Simulation summary

r2SCAN+U run on NiO2Zn (R-3m) (remark: without scattering by spins) finished: κ_ph,a (300 K, r2SCAN+U BTE) = 12.09 W/mK, κ_lat,b (300 K, BTE, r²SCAN+U) = 12.09 W/mK, κ_ph ∥ c (300 K, BTE, r2SCAN with Hubbard U) = 12.15 W/mK, maximum directional κ_L at 300 K from the r2SCAN+U phonon Boltzmann transport equation = 12.15 W/mK, average κ_L at 300 K without isotope scattering (r2SCAN+U, phonon BTE) = 12.37 W/mK
r2SCAN+U run on RaSrCu2O4 (P4/mmm) (remark: without scattering by spins) finished: κ_ph,a (300 K, r2SCAN+U BTE) = 6.52 W/mK, κ_lat,b (300 K, BTE, r²SCAN+U) = 6.52 W/mK, κ_ph ∥ c (300 K, BTE, r2SCAN with Hubbard U) = 2.75 W/mK, maximum directional κ_L at 300 K from the r2SCAN+U phonon Boltzmann transport equation = 6.52 W/mK, average κ_L at 300 K without isotope scattering (r2SCAN+U, phonon BTE) = 5.29 W/mK
r2SCAN+U+rVV10 run on alpha-CuO6V2 (P-1) (remark: without scattering by spins) finished: κ_ph,a (300 K, r2SCAN+U BTE) = 7.44 W/mK, κ_lat,b (300 K, BTE, r²SCAN+U) = 5.78 W/mK, κ_ph ∥ c (300 K, BTE, r2SCAN with Hubbard U) = 4.82 W/mK, average κ_L at 300 K without isotope scattering (r2SCAN+U, phonon BTE) = 5.63 W/mK, lattice thermal conductivity κ_l along the highest-conductivity direction at 300 K, calculated using r²SCAN+U with a dispersion correction = 7.76 W/mK
r2SCAN+U run on α-Cu3O8V2 (P-1) (remark: without scattering by spins) finished: κ_ph,a (300 K, r2SCAN+U BTE) = 3.25 W/mK, κ_lat,b (300 K, BTE, r²SCAN+U) = 2.22 W/mK, κ_ph ∥ c (300 K, BTE, r2SCAN with Hubbard U) = 3.33 W/mK, maximum directional κ_L at 300 K from the r2SCAN+U phonon Boltzmann transport equation = 4.18 W/mK, average κ_L at 300 K without isotope scattering (r2SCAN+U, phonon BTE) = 2.91 W/mK
r2SCAN+U run on Co(IO3)2 (P21) (remark: without scattering by spins) finished: κ_ph,a (300 K, r2SCAN+U BTE) = 2.69 W/mK, κ_lat,b (300 K, BTE, r²SCAN+U) = 1.53 W/mK, κ_ph ∥ c (300 K, BTE, r2SCAN with Hubbard U) = 2.50 W/mK, maximum directional κ_L at 300 K from the r2SCAN+U phonon Boltzmann transport equation = 2.69 W/mK, average κ_L at 300 K without isotope scattering (r2SCAN+U, phonon BTE) = 2.24 W/mK
r2SCAN+U run on BaMn2O(PO4)2 (C2) (remark: without scattering by spins) finished: κ_ph,a (300 K, r2SCAN+U BTE) = 4.13 W/mK, κ_lat,b (300 K, BTE, r²SCAN+U) = 2.71 W/mK, κ_ph ∥ c (300 K, BTE, r2SCAN with Hubbard U) = 1.25 W/mK, maximum directional κ_L at 300 K from the r2SCAN+U phonon Boltzmann transport equation = 4.17 W/mK, average κ_L at 300 K without isotope scattering (r2SCAN+U, phonon BTE) = 2.68 W/mK
r2SCAN+U+rVV10 run on CuO4V (Imma) finished: κ_ph,a (300 K, r2SCAN+U BTE) = 16.19 W/mK, κ_lat,b (300 K, BTE, r²SCAN+U) = 6.70 W/mK, κ_ph ∥ c (300 K, BTE, r2SCAN with Hubbard U) = 1.38 W/mK, relative weight of four-phonon processes in the scattering of heat-conducting phonons at 300 K (r2SCAN+U Boltzmann transport) = 17.4 %, mean free path at which the normalized cumulative κ_ph reaches 0.5 at 300 K in r²SCAN+U BTE calculations = 13.8 nm, average κ_L at 300 K without isotope scattering (r2SCAN+U, phonon BTE) = 8.11 W/mK
r2SCAN+U run on Mn2FeCr3O8 (R-3m) (remark: without scattering by spins) finished: κ_ph,a (300 K, r2SCAN+U BTE) = 26.15 W/mK, κ_lat,b (300 K, BTE, r²SCAN+U) = 26.15 W/mK, κ_ph ∥ c (300 K, BTE, r2SCAN with Hubbard U) = 26.19 W/mK, maximum directional κ_L at 300 K from the r2SCAN+U phonon Boltzmann transport equation = 26.19 W/mK, average κ_L at 300 K without isotope scattering (r2SCAN+U, phonon BTE) = 26.26 W/mK
r2SCAN+U+rVV10 run on Ba2CuO4Sc (P4/mmm) finished: κ_ph,a (300 K, r2SCAN+U BTE) = 4.78 W/mK, κ_lat,b (300 K, BTE, r²SCAN+U) = 4.78 W/mK, κ_ph ∥ c (300 K, BTE, r2SCAN with Hubbard U) = 3.68 W/mK, relative weight of four-phonon processes in the scattering of heat-conducting phonons at 300 K (r2SCAN+U Boltzmann transport) = 10.9 %, mean free path at which the normalized cumulative κ_ph reaches 0.5 at 300 K in r²SCAN+U BTE calculations = 12.1 nm, average κ_L at 300 K without isotope scattering (r2SCAN+U, phonon BTE) = 4.43 W/mK
r2SCAN+U run on CaCoF6 (R-3) (remark: without scattering by spins) finished: κ_ph,a (300 K, r2SCAN+U BTE) = 1.54 W/mK, κ_lat,b (300 K, BTE, r²SCAN+U) = 1.54 W/mK, κ_ph ∥ c (300 K, BTE, r2SCAN with Hubbard U) = 2.20 W/mK, maximum directional κ_L at 300 K from the r2SCAN+U phonon Boltzmann transport equation = 2.20 W/mK, average κ_L at 300 K without isotope scattering (r2SCAN+U, phonon BTE) = 1.76 W/mK
r2SCAN+U run on Ni15Ti4O24 (P-3m1) (remark: without scattering by spins) finished: κ_ph,a (300 K, r2SCAN+U BTE) = 15.81 W/mK, κ_lat,b (300 K, BTE, r²SCAN+U) = 15.81 W/mK, κ_ph ∥ c (300 K, BTE, r2SCAN with Hubbard U) = 14.75 W/mK, maximum directional κ_L at 300 K from the r2SCAN+U phonon Boltzmann transport equation = 15.81 W/mK, average κ_L at 300 K without isotope scattering (r2SCAN+U, phonon BTE) = 15.83 W/mK
r2SCAN+U run on rutile CrO2 (P42/mnm) (remark: without scattering by electrons or spins) finished: κ_ph,a (300 K, r2SCAN+U BTE) = 30.85 W/mK, κ_lat,b (300 K, BTE, r²SCAN+U) = 30.85 W/mK, κ_ph ∥ c (300 K, BTE, r2SCAN with Hubbard U) = 53.13 W/mK, maximum directional κ_L at 300 K from the r2SCAN+U phonon Boltzmann transport equation = 53.13 W/mK, average κ_L at 300 K without isotope scattering (r2SCAN+U, phonon BTE) = 38.64 W/mK
r2SCAN+U run on Ni2MnTi3(PO4)6 (R3) (remark: without scattering by spins) finished: κ_ph,a (300 K, r2SCAN+U BTE) = 2.45 W/mK, κ_lat,b (300 K, BTE, r²SCAN+U) = 2.45 W/mK, κ_ph ∥ c (300 K, BTE, r2SCAN with Hubbard U) = 2.22 W/mK, maximum directional κ_L at 300 K from the r2SCAN+U phonon Boltzmann transport equation = 2.45 W/mK, average κ_L at 300 K without isotope scattering (r2SCAN+U, phonon BTE) = 2.38 W/mK
r2SCAN+U run on GeMn2O4 (Fd-3m) (remark: without scattering by spins) finished: κ_ph,a (300 K, r2SCAN+U BTE) = 11.39 W/mK, κ_lat,b (300 K, BTE, r²SCAN+U) = 11.39 W/mK, κ_ph ∥ c (300 K, BTE, r2SCAN with Hubbard U) = 11.39 W/mK, maximum directional κ_L at 300 K from the r2SCAN+U phonon Boltzmann transport equation = 11.39 W/mK, average κ_L at 300 K without isotope scattering (r2SCAN+U, phonon BTE) = 11.45 W/mK
r2SCAN+U run on ClCoCu6O8 (Fm-3m) (remark: without scattering by electrons or spins; metallic, and in good metals electrons carry most of the heat; the lattice part leaves out scattering by electrons, so may be too high) finished: κ_ph,a (300 K, r2SCAN+U BTE) = 11.23 W/mK, κ_lat,b (300 K, BTE, r²SCAN+U) = 11.23 W/mK, κ_ph ∥ c (300 K, BTE, r2SCAN with Hubbard U) = 11.23 W/mK, maximum directional κ_L at 300 K from the r2SCAN+U phonon Boltzmann transport equation = 11.23 W/mK, average κ_L at 300 K without isotope scattering (r2SCAN+U, phonon BTE) = 11.42 W/mK
r2SCAN+U run on AsNiO3 (P1) (remark: without scattering by spins) finished: κ_ph,a (300 K, r2SCAN+U BTE) = 8.03 W/mK, κ_lat,b (300 K, BTE, r²SCAN+U) = 5.37 W/mK, κ_ph ∥ c (300 K, BTE, r2SCAN with Hubbard U) = 6.43 W/mK, maximum directional κ_L at 300 K from the r2SCAN+U phonon Boltzmann transport equation = 9.10 W/mK, average κ_L at 300 K without isotope scattering (r2SCAN+U, phonon BTE) = 6.59 W/mK
r2SCAN+U run on SrBiMnFeO6 (R3) (remark: without scattering by spins) finished: κ_ph,a (300 K, r2SCAN+U BTE) = 2.78 W/mK, κ_lat,b (300 K, BTE, r²SCAN+U) = 2.78 W/mK, κ_ph ∥ c (300 K, BTE, r2SCAN with Hubbard U) = 2.92 W/mK, maximum directional κ_L at 300 K from the r2SCAN+U phonon Boltzmann transport equation = 2.92 W/mK, average κ_L at 300 K without isotope scattering (r2SCAN+U, phonon BTE) = 2.83 W/mK
r2SCAN+U run on spinel Ga2MnO4 (remark: without scattering by spins) finished: κ_ph,a (300 K, r2SCAN+U BTE) = 16.05 W/mK, κ_lat,b (300 K, BTE, r²SCAN+U) = 16.05 W/mK, κ_ph ∥ c (300 K, BTE, r2SCAN with Hubbard U) = 16.05 W/mK, maximum directional κ_L at 300 K from the r2SCAN+U phonon Boltzmann transport equation = 16.05 W/mK, average κ_L at 300 K without isotope scattering (r2SCAN+U, phonon BTE) = 16.18 W/mK
r2SCAN+U run on Cr6O11 (P-1) (remark: without scattering by electrons or spins) finished: κ_ph,a (300 K, r2SCAN+U BTE) = 20.51 W/mK, κ_lat,b (300 K, BTE, r²SCAN+U) = 19.26 W/mK, κ_ph ∥ c (300 K, BTE, r2SCAN with Hubbard U) = 19.04 W/mK, maximum directional κ_L at 300 K from the r2SCAN+U phonon Boltzmann transport equation = 24.45 W/mK, average κ_L at 300 K without isotope scattering (r2SCAN+U, phonon BTE) = 20.51 W/mK
r2SCAN+U run on As2CaF2O8V2 (C2) (remark: without scattering by spins) finished: κ_ph,a (300 K, r2SCAN+U BTE) = 2.92 W/mK, κ_lat,b (300 K, BTE, r²SCAN+U) = 2.88 W/mK, κ_ph ∥ c (300 K, BTE, r2SCAN with Hubbard U) = 2.63 W/mK, maximum directional κ_L at 300 K from the r2SCAN+U phonon Boltzmann transport equation = 3.26 W/mK, average κ_L at 300 K without isotope scattering (r2SCAN+U, phonon BTE) = 2.90 W/mK
r2SCAN+U run on Fe4Mn3O24V6 (P-1) (remark: without scattering by spins) finished: κ_ph,a (300 K, r2SCAN+U BTE) = 1.68 W/mK, κ_lat,b (300 K, BTE, r²SCAN+U) = 1.98 W/mK, κ_ph ∥ c (300 K, BTE, r2SCAN with Hubbard U) = 1.67 W/mK, maximum directional κ_L at 300 K from the r2SCAN+U phonon Boltzmann transport equation = 1.98 W/mK, average κ_L at 300 K without isotope scattering (r2SCAN+U, phonon BTE) = 1.73 W/mK
r2SCAN+U run on FeLaO6SnSr (Pc) (remark: without scattering by spins) finished: κ_ph,a (300 K, r2SCAN+U BTE) = 4.24 W/mK, κ_lat,b (300 K, BTE, r²SCAN+U) = 3.82 W/mK, κ_ph ∥ c (300 K, BTE, r2SCAN with Hubbard U) = 4.35 W/mK, maximum directional κ_L at 300 K from the r2SCAN+U phonon Boltzmann transport equation = 4.38 W/mK, average κ_L at 300 K without isotope scattering (r2SCAN+U, phonon BTE) = 4.15 W/mK
r2SCAN+U run on NiO4Ta (I4_1md) (remark: without scattering by spins) finished: κ_ph,a (300 K, r2SCAN+U BTE) = 7.71 W/mK, κ_lat,b (300 K, BTE, r²SCAN+U) = 7.71 W/mK, κ_ph ∥ c (300 K, BTE, r2SCAN with Hubbard U) = 10.03 W/mK, maximum directional κ_L at 300 K from the r2SCAN+U phonon Boltzmann transport equation = 10.03 W/mK, average κ_L at 300 K without isotope scattering (r2SCAN+U, phonon BTE) = 8.51 W/mK
r2SCAN+U run on Cu11Ta6O26 (P-1) (remark: without scattering by spins) finished: κ_ph,a (300 K, r2SCAN+U BTE) = 2.73 W/mK, κ_lat,b (300 K, BTE, r²SCAN+U) = 2.21 W/mK, κ_ph ∥ c (300 K, BTE, r2SCAN with Hubbard U) = 2.96 W/mK, maximum directional κ_L at 300 K from the r2SCAN+U phonon Boltzmann transport equation = 3.00 W/mK, average κ_L at 300 K without isotope scattering (r2SCAN+U, phonon BTE) = 2.61 W/mK
r2SCAN+U run on orthorhombic CrO4V (Cmcm) (remark: without scattering by spins) finished: κ_ph,a (300 K, r2SCAN+U BTE) = 29.27 W/mK, κ_lat,b (300 K, BTE, r²SCAN+U) = 26.47 W/mK, κ_ph ∥ c (300 K, BTE, r2SCAN with Hubbard U) = 29.07 W/mK, maximum directional κ_L at 300 K from the r2SCAN+U phonon Boltzmann transport equation = 29.27 W/mK, average κ_L at 300 K without isotope scattering (r2SCAN+U, phonon BTE) = 28.42 W/mK
r2SCAN+U run on Fe2O4Zn (Imma) (remark: without scattering by spins) finished: κ_ph,a (300 K, r2SCAN+U BTE) = 13.50 W/mK, κ_lat,b (300 K, BTE, r²SCAN+U) = 12.80 W/mK, κ_ph ∥ c (300 K, BTE, r2SCAN with Hubbard U) = 12.08 W/mK, maximum directional κ_L at 300 K from the r2SCAN+U phonon Boltzmann transport equation = 13.50 W/mK, average κ_L at 300 K without isotope scattering (r2SCAN+U, phonon BTE) = 12.91 W/mK; vs expt.: Fe2O4Zn (Fd-3m): thermal conductivity 0.0406 W/(cm K) (ceramic, 293 K, sintered at 1300 C), thermal conductivity 4 W/(m K) (ceramic, 300 K, sintered at 1300 C, longitudinal heat flow)
r2SCAN+U run on As6Ba2Cu7O24 (P-1) (remark: without scattering by spins) finished: κ_ph,a (300 K, r2SCAN+U BTE) = 2.18 W/mK, κ_lat,b (300 K, BTE, r²SCAN+U) = 1.65 W/mK, κ_ph ∥ c (300 K, BTE, r2SCAN with Hubbard U) = 2.04 W/mK, maximum directional κ_L at 300 K from the r2SCAN+U phonon Boltzmann transport equation = 2.30 W/mK, average κ_L at 300 K without isotope scattering (r2SCAN+U, phonon BTE) = 1.96 W/mK
r2SCAN+U run on Ba3SrMo4O16 (P1) finished: κ_ph,a (300 K, r2SCAN+U BTE) = 2.16 W/mK, κ_lat,b (300 K, BTE, r²SCAN+U) = 1.86 W/mK, κ_ph ∥ c (300 K, BTE, r2SCAN with Hubbard U) = 1.92 W/mK, maximum directional κ_L at 300 K from the r2SCAN+U phonon Boltzmann transport equation = 2.17 W/mK, mean free path at which the normalized cumulative κ_ph reaches 0.5 at 300 K in r²SCAN+U BTE calculations = 17.5 nm, average κ_L at 300 K without isotope scattering (r2SCAN+U, phonon BTE) = 1.98 W/mK
r2SCAN+U run on Mg3VO4 (P2/c) (remark: without scattering by spins) finished: κ_ph,a (300 K, r2SCAN+U BTE) = 25.06 W/mK, κ_lat,b (300 K, BTE, r²SCAN+U) = 19.62 W/mK, κ_ph ∥ c (300 K, BTE, r2SCAN with Hubbard U) = 25.80 W/mK, maximum directional κ_L at 300 K from the r2SCAN+U phonon Boltzmann transport equation = 26.32 W/mK, average κ_L at 300 K without isotope scattering (r2SCAN+U, phonon BTE) = 24.25 W/mK
r2SCAN+U run on wolframite-type MgO4W (P2/c) finished: κ_ph,a (300 K, r2SCAN+U BTE) = 7.21 W/mK, κ_lat,b (300 K, BTE, r²SCAN+U) = 5.56 W/mK, κ_ph ∥ c (300 K, BTE, r2SCAN with Hubbard U) = 10.46 W/mK, maximum directional κ_L at 300 K from the r2SCAN+U phonon Boltzmann transport equation = 10.55 W/mK, mean free path at which the normalized cumulative κ_ph reaches 0.5 at 300 K in r²SCAN+U BTE calculations = 31.5 nm, average κ_L at 300 K without isotope scattering (r2SCAN+U, phonon BTE) = 7.82 W/mK
r2SCAN+U run on 4H-BaMnO3 (remark: without scattering by spins) finished: κ_ph,a (300 K, r2SCAN+U BTE) = 6.38 W/mK, κ_lat,b (300 K, BTE, r²SCAN+U) = 6.38 W/mK, κ_ph ∥ c (300 K, BTE, r2SCAN with Hubbard U) = 7.00 W/mK, maximum directional κ_L at 300 K from the r2SCAN+U phonon Boltzmann transport equation = 7.00 W/mK, average κ_L at 300 K without isotope scattering (r2SCAN+U, phonon BTE) = 6.62 W/mK
r2SCAN+U run on Co3F12Na5 (P-62m) (remark: without scattering by electrons or spins; metallic, and in good metals electrons carry most of the heat; the lattice part leaves out scattering by electrons, so may be too high) finished: κ_ph,a (300 K, r2SCAN+U BTE) = 1.34 W/mK, κ_lat,b (300 K, BTE, r²SCAN+U) = 1.34 W/mK, κ_ph ∥ c (300 K, BTE, r2SCAN with Hubbard U) = 3.39 W/mK, maximum directional κ_L at 300 K from the r2SCAN+U phonon Boltzmann transport equation = 3.39 W/mK, average κ_L at 300 K without isotope scattering (r2SCAN+U, phonon BTE) = 2.03 W/mK